Computed values

Calculations on a neutral Ta vacancy in TaS2H (R3m) (28-atom cell, from the pure elements) with MS-B86bl (remark: doubtful: it includes the strain energy of another functional's geometry) yield a formation energy of 9.58 eV.
Calculations on NbW2S5Te (Cm) with HSE06+D3(BJ) yield a density of states within about 0.2 eV of the Fermi level of 0.249 states/eV per atom.
Calculations on a neutral Pd interstitial in Pd3AuSn2Sb6 (R-3) (24-atom host supercell) with r2SCAN yield a density of states within about 0.4 eV of the Fermi level of 0.393 states/eV per atom.
With HSE06, we obtain for the (001) surface of LiAs (P21/c) (9.4 Å film) a calculated band gap of 1.53 eV.
With HSE06, we obtain for a neutral O vacancy defect in GdPd2O4 (I41/a) (28-atom host supercell) a density of states within about 0.4 eV of the Fermi level of 0.065 states/eV per atom, a spin polarisation near the Fermi level of 5.73 %, a net spin moment of the cell of 28 μB and a largest spin moment on one atom of 6.944 μB.
Calculations on the (111) facet of NiCd3 (Pm-3m) (9.5 Å thick layer) with PBEsol yield a surface energy of 0.73 J/m2.
Calculations on the (11-20) facet of Ti2VMoC4 (R3m) (4.5 Å thick layer) with HSE12s yield a calculated band gap of 0.00 eV.
With HSE06, we obtain for an Al dopant on a Zn site in Mg5Zn (R32) (1/8 substitution) a density of states within about 0.4 eV of the Fermi level of 0.300 states/eV per atom.
Calculations on a Rb dopant on a K site in KH3O2 (P21/c) (1/8 substitution) with GW (G₀W₀@PBEsol) yield a calculated widest gap near the Fermi level of 7.115 eV and a calculated gap between filled and empty levels of 7.115 eV.
With HSE06, we obtain for the (11-20) facet of BaSrCu2Si2 (P-3m1) (8.2 Å thick layer) a density of states within about 0.2 eV of the Fermi level of 0.574 states/eV per atom.
Calculations on the (11-20) facet of Nb4InC2Se (P-6m2) (4.8 Å thick layer) with HSE06 yield a calculated band gap of 0.00 eV.
With PBEsol, we obtain for the (110) surface of Ag2CdSiS2Se2 (Fmm2) (11.3 Å film) an ionization energy of 5.91 eV.
Calculations on a thin (110)-oriented layer of Mg2Sc2MnS6 (around 10 Å in thickness, indices relative to the ordered structure's axes) with HISS yield an electron affinity of 3.36 eV.
With MACE-MPA-0 (machine-learned potential), we obtain for Zn4Al (R-3m) (remark: without LO-TO splitting) a highest zone-center phonon frequency of 224 cm-1.
Calculations on the (110) facet of SrPbSe2 (P4/mmm) (12.3 Å thick layer) with PBEsol yield an ionization energy of 4.26 eV.
With HSEsol, we obtain for the (101) facet of Hf5CuZn4 (P4/mmm) (9.5 Å thick layer) (remark: doubtful: it includes the strain energy of another functional's geometry) a surface energy of 2.26 J/m2.
Calculations on a neutral Nb vacancy (site 1 of 3) in LiNb4O6 (Pmmm) (33-atom cell, from the pure elements) with r2SCAN+SOC (remark: doubtful: it includes the strain energy of another functional's geometry) yield a formation energy of 2.74 eV.
Calculations on a Mo dopant on a Ti site in ilmenite NiTiO3 (1/8 substitution) with AM05 (remark: not the ground state; doubtful: it includes the strain energy of another functional's geometry) yield a substitution energy of 3.56 eV.
With PBEsol, we obtain for AgAl3 (Pmmn) a density of states within about 0.2 eV of the Fermi level of 0.300 states/eV per atom.
Calculations on LaIrSbO (P4/nmm) with r2SCAN+D3(BJ)-ATM yield a density of states within about 0.2 eV of the Fermi level of 0.305 states/eV per atom.
Calculations on Ta3W4 (I4/mmm) with r2SCAN yield a formation energy of -0.10 eV/atom.
Calculations on neutral B at an interstitial site in Ir2Rh9Co (P4/mmm) (48-atom host supercell) with r2SCAN (remark: not the ground state; doubtful: two programs disagree under PBEsol) yield a net spin moment of the cell of 12.19 μB.
With PBEsol, we obtain for Ba2N2F (C2/c) an elastic Debye temperature of 239.2 K.
With rev-vdW-DF2, we obtain for a neutral S-on-Sn antisite in 2H-SnS2 (P-3m1) (supercell size: 27 atoms, chemical potential limit: Sn-rich) a formation energy of 3.44 eV.
Calculations on Al substituting for Zn in ScCo4Zn (F-43m) (1 in 4) with BEEF-vdW yield a density of states within about 0.4 eV of the Fermi level of 1.126 states/eV per atom, a spin polarisation near the Fermi level of -58.52 %, a net spin moment of the cell of 18.2 μB and a largest spin moment on one atom of 1.300 μB.
Calculations on a Ga dopant on an Al site (next to 6 Al, 4 Pt and 4 Rh) in RhPtNiAl3 (P4mm) (1/12 substitution) with r2SCAN yield a density of states within about 0.4 eV of the Fermi level of 0.364 states/eV per atom.
Calculations on a (110) film of LaIn (about 14 Å thick, with Cd for the outermost In) with AM05 yield a calculated band gap of 0.00 eV.
With PBEsol, we obtain for the (11-20) facet of GdPtP (P-6m2) (6.2 Å thick layer) a surface energy of 1.55 J/m2.
Calculations on the (100) surface of Co7Pt3 (C2/m) (12.8 Å film) with PBEsol yield a net magnetic moment of 1.37 μB/atom.
Calculations on the (010) facet of Ba6Mg5Ag (Cmmm) (9.0 Å thick layer) with HSE06 yield a work function of 2.62 eV.
With SevenNet-l3i5 (machine-learned potential), we obtain for Sr2Mn4SiGe3 (Amm2) (remark: doubtful: it relaxed to a cell whose proportions differ from the given one's by over 8%) a shear modulus (Hill average) of 35.11 GPa, a Young's modulus (Hill average) of 86.97 GPa, a highest zone-centre vibration of the computed cell of 309.8 cm⁻¹, an energy of mixing from SrMn2Ge2 and SrMn2Si2 in the I4/mmm structure of -3.506 meV/atom, a Poisson's ratio (Hill average) of 0.238 and a longitudinal speed of sound in a polycrystal of 4.266 km/s.
Calculations on the (001) facet of PdAu2Sn2 (C2/c) (13.1 Å thick layer) with r2SCAN yield a density of states within about 0.2 eV of the Fermi level of 0.381 states/eV per atom.